First-principles data

Within HSE06, Ca on Hf's site next to Si on Hf's site in monoclinic HfO2 in P21/c (charge -1, spin 1/2, about C1 symmetry, nucleus: O with 1 Si at 1.73 Å, 1 Hf at 2.24 Å and 1 Ca at 2.78 Å, with the most spin) (remark: this charge is never the stable one) is found to have a ¹⁷O isotropic hyperfine coupling constant of -71.3 MHz, a ¹⁷O dipolar hyperfine coupling T (A∥ = a_iso + 2T) of -81.2 MHz, a nuclear quadrupole coupling constant of ¹⁷O of 8.20 MHz, a η of 0.62, a net spin within the atom's Voronoi cell of 0.496 electrons and a s contribution to the site's PAW-sphere spin magnetisation of 0.012 electrons.
Within r2SCAN on HSE06 geometries, a Sc–Al defect pair (Sc_Zr–Al_Zr) in monoclinic ZrO2 in #14 (charge -1, spin 1/2, about C1 symmetry, nucleus: O with 1 Al at 1.86 Å and 2 Zr at 2.04 to 2.16 Å, 2.66 Å from the atom with the most spin) (remark: this charge is never the stable one; in a test radical the isotropic part was over 25% off the all-electron value) is found to have a ¹⁷O isotropic hyperfine coupling constant of -9.32 MHz and a ¹⁷O dipolar hyperfine coupling T (A∥ = a_iso + 2T) of -7.91 MHz.
Within HSE06, Ir at the Al position (Ir_Al) in alpha-Al2O3 (charge -2, spin 1, about C3 symmetry, nucleus: O with 3 Al at 1.78 to 1.91 Å and 1 Ir at 2.32 Å, 2.32 Å from the atom with the most spin, mean of 3 alike) (remark: this charge is never the stable one) is found to have a ¹⁷O isotropic hyperfine coupling constant of -39.9 MHz, a ¹⁷O dipolar hyperfine coupling T (A∥ = a_iso + 2T) of -6.16 MHz, a nuclear quadrupole coupling constant of ¹⁷O of 2.26 MHz, a η of 0.68, a net spin within the atom's Voronoi cell of 0.080 electrons and a s contribution to the site's PAW-sphere spin magnetisation of 0.009 electrons.
Within HSE06, a N–F defect pair (N_O–F_O) in Mg1 O1 (charge +1, spin 1/2, about C2 symmetry, nucleus: O with 6 Mg at 2.09 to 2.11 Å, 3.02 Å from the atom with the most spin, mean of 2 alike) is found to have a ¹⁷O isotropic hyperfine coupling constant of -0.72 MHz, a ¹⁷O dipolar hyperfine coupling T (A∥ = a_iso + 2T) of -1.50 MHz, a net spin within the atom's Voronoi cell of 0.006 electrons and a p-projected spin magnetization within the atom's PAW sphere of 0.006 electrons.
Within HSE06, a H–Si defect pair (H_i–Si_La) in A-La2O3 (charge +1, spin 1/2, about C1 symmetry, nucleus: O with 4 La at 2.32 to 2.43 Å, 4.6 Å from the atom with the most spin) (remark: this charge is never the stable one; probably depends on the cell's size) is found to have a ¹⁷O isotropic hyperfine coupling constant of -2.55 MHz, a ¹⁷O dipolar hyperfine coupling T (A∥ = a_iso + 2T) of -4.23 MHz, a nuclear quadrupole coupling constant of ¹⁷O of 0.98 MHz, a η of 0.89, a net spin within the atom's Voronoi cell of 0.080 electrons and a p-projected spin magnetization within the atom's PAW sphere of 0.016 electrons.
F on O's site next to a vacancy of O in alpha-quartz GeO2 in P3121 (charge 0, spin 1/2, about C1 symmetry, nucleus: O with 2 Ge at 1.73 to 1.78 Å, 1.78 Å from the atom with the most spin, the lower in isotropic coupling's size of 2 such) was studied in HSE06 (remark: this charge is never the stable one), where its ¹⁷O isotropic hyperfine coupling constant equals -28.2 MHz, its ¹⁷O dipolar hyperfine coupling T (A∥ = a_iso + 2T) equals -8.15 MHz, its nuclear quadrupole coupling constant of ¹⁷O equals -7.40 MHz, its η equals 0.59, its net spin within the atom's Voronoi cell equals 0.045 electrons and its s contribution to the site's PAW-sphere spin magnetisation equals 0.003 electrons.
A S–Ge defect pair (S_O–Ge_Si) in alpha-quartz SiO2 in #154 (charge +1, spin 1/2, about C1 symmetry, nucleus: O with 2 Si at 1.62 Å, 3.31 Å from the atom with the most spin) was studied in HSE06, where its ¹⁷O isotropic hyperfine coupling constant equals -5.05 MHz, its ¹⁷O dipolar hyperfine coupling T (A∥ = a_iso + 2T) equals -2.02 MHz, its nuclear quadrupole coupling constant of ¹⁷O equals -5.27 MHz, its η equals 0.38, its net spin within the atom's Voronoi cell equals 0.014 electrons and its s contribution to the site's PAW-sphere spin magnetisation equals 0.001 electrons.
Within HSE06, a Sb–Al defect pair (Sb_Sn–Al_Sn) in rutile SnO2 (charge +1, spin 1/2, about C1 symmetry, nucleus: O with 1 Al at 2.12 Å and 2 Sn at 2.22 Å, with the most spin) is found to have a ¹⁷O isotropic hyperfine coupling constant of -52.1 MHz, a ¹⁷O dipolar hyperfine coupling T (A∥ = a_iso + 2T) of -130 MHz, a nuclear quadrupole coupling constant of ¹⁷O of -13.0 MHz, a η of 0.03, a net spin within the atom's Voronoi cell of 0.887 electrons and a s contribution to the site's PAW-sphere spin magnetisation of 0.013 electrons.
N on O's site next to Y on Zr's site in HfZrO4 in Pc (polar orthorhombic phase, Hf and Zr in alternate (001) planes, charge +3, spin 1/2, on the O site with 1 Hf and 2 Zr at a mean 2.11 Å, about C1 symmetry, nucleus: O with 1 N at 1.35 Å, 1 Zr at 2.24 Å, 1 Hf at 2.30 Å and 1 Y at 2.45 Å, 1.35 Å from the atom with the most spin) was studied in PBEsol on HSE06 geometries, where its ¹⁷O isotropic hyperfine coupling constant equals -9.46 MHz, its ¹⁷O dipolar hyperfine coupling T (A∥ = a_iso + 2T) equals -23.8 MHz, its nuclear quadrupole coupling constant of ¹⁷O equals -11.2 MHz and its net spin within the atom's Voronoi cell equals 0.138 electrons.
Si at the Y position (Si_Y) in cubic Y2O3 (charge 0, spin 1/2, on the Y site with 6 O at a mean 2.28 Å, about C1 symmetry, nucleus: O with 4 Y at 2.23 to 2.30 Å, 4.26 Å from the atom with the most spin, mean of 2 alike) was studied in HSE06 (remark: this charge is never the stable one), where its ¹⁷O isotropic hyperfine coupling constant equals -17.7 MHz, its ¹⁷O dipolar hyperfine coupling T (A∥ = a_iso + 2T) equals -3.33 MHz, its nuclear quadrupole coupling constant of ¹⁷O equals -1.00 MHz, its η equals 0.34, its net spin within the atom's Voronoi cell equals 0.064 electrons and its s contribution to the site's PAW-sphere spin magnetisation equals 0.002 electrons.
A Ti–P defect pair (Ti_Hf–P_Si) in hafnon (HfSiO4) (charge -1, spin 1, about Cs symmetry, nucleus: O with 1 P at 1.51 Å and 1 Hf at 2.13 Å, 2.73 Å from the atom with the most spin) was studied in r2SCAN on HSE06 geometries (remark: in a test radical the isotropic part was over 25% off the all-electron value), where its ¹⁷O isotropic hyperfine coupling constant equals -16.1 MHz and its ¹⁷O dipolar hyperfine coupling T (A∥ = a_iso + 2T) equals -1.15 MHz.
A vacancy–Sn defect pair (V_Ga–Sn_Ga) in β-Ga2O3 in #12 (charge -1, spin 1/2, on the Ga site with 4 O at a mean 1.84 Å and the Ga site with 4 O at a mean 1.84 Å, about Cs symmetry, nucleus: O with 3 Ga at 1.86 to 2.04 Å, 2.73 Å from the atom with the most spin, mean of 2 alike) was studied in DD-PBE0 on HSE06 geometries (remark: this charge is never the stable one), where its ¹⁷O isotropic hyperfine coupling constant equals -3.55 MHz, its ¹⁷O dipolar hyperfine coupling T (A∥ = a_iso + 2T) equals -4.94 MHz, its nuclear quadrupole coupling constant of ¹⁷O equals -2.51 MHz and its net spin within the atom's Voronoi cell equals 0.025 electrons.